formula & space group & functional & result \\
\hline
CZTS & P-42m & r2SCAN meta-GGA & mean Bader charge (Cu) 0.53 e; mean Bader charge (Zn) 0.94 e; mean Bader charge (Sn) 1.53 e; mean Bader charge (S) -0.89 e \\
ordered YGe0.75Si0.25 & Pmm2 & r2SCAN meta-GGA & mean Bader charge (Y) 1.53 e; mean Bader charge (Ge) -1.54 e; mean Bader charge (Si) -1.49 e \\
HfZrCuIn & P4mm & r2SCAN meta-GGA & mean Bader charge (Hf) 1.02 e; mean Bader charge (Zr) 1.02 e; mean Bader charge (Cu) -1.19 e; mean Bader charge (In) -0.85 e \\
ordered Hf2In2.5Al0.5 & P4/m & r2SCAN meta-GGA & mean Bader charge (Hf) 0.87 e; mean Bader charge (In) -0.66 e; mean Bader charge (Al) -0.15 e \\
BaAg6Bi2 & P4/mmm & r2SCAN+rVV10 & mean Bader charge (Ba) 1.31 e; mean Bader charge (Ag) -0.05 e; mean Bader charge (Bi) -0.49 e \\
V3(P2O7)2 & P-1 & r2SCAN+U+rVV10 & mean Bader charge (V) 1.89 e; mean Bader charge (P) 3.89 e; mean Bader charge (O) -1.52 e \\
FrSnS3 & P-1 & r2SCAN+rVV10 & mean Bader charge (Fr) 0.84 e; mean Bader charge (Sn) 1.63 e; mean Bader charge (S) -0.82 e \\
Ba2Pd3P3 & Immm & r2SCAN meta-GGA & mean Bader charge (Ba) 1.29 e; mean Bader charge (Pd) -0.27 e; mean Bader charge (P) -0.59 e \\
La3Pt8Ge & R3m & r2SCAN meta-GGA & mean Bader charge (La) 1.64 e; mean Bader charge (Pt) -0.64 e; mean Bader charge (Ge) 0.21 e \\
Na3Tl3PbCl8 & R-3m & r2SCAN+rVV10 & mean Bader charge (Na) 0.88 e; mean Bader charge (Tl) 0.73 e; mean Bader charge (Pb) 1.29 e; mean Bader charge (Cl) -0.77 e \\
PbMn5Cl12 & C2/m & r2SCAN+U+rVV10 & mean Bader charge (Pb) 1.31 e; mean Bader charge (Mn) 1.45 e; mean Bader charge (Cl) -0.71 e \\
Y4PtAl & F-43m & r2SCAN meta-GGA & mean Bader charge (Y) 1.19 e; mean Bader charge (Pt) -2.87 e; mean Bader charge (Al) -1.68 e \\
La6Al2SiSe14 & P3 & r2SCAN+rVV10 & mean Bader charge (La) 1.87 e; mean Bader charge (Al) 2.20 e; mean Bader charge (Si) 2.26 e; mean Bader charge (Se) -1.28 e \\
barium uranate & Pbcm & r2SCAN meta-GGA & mean Bader charge (Ba) 1.64 e; mean Bader charge (U) 2.99 e; mean Bader charge (O) -1.16 e \\
C12H16N2O4S2 & P21 & r2SCAN+rVV10 & mean Bader charge (C) 0.31 e; mean Bader charge (H) 0.17 e; mean Bader charge (O) -1.26 e; mean Bader charge (N) -1.31 e; mean Bader charge (S) 0.62 e \\
LiFeP3O9 & P212121 & r2SCAN+U & mean Bader charge (Li) 0.92 e; mean Bader charge (Fe) 1.58 e; mean Bader charge (P) 3.88 e; mean Bader charge (O) -1.57 e \\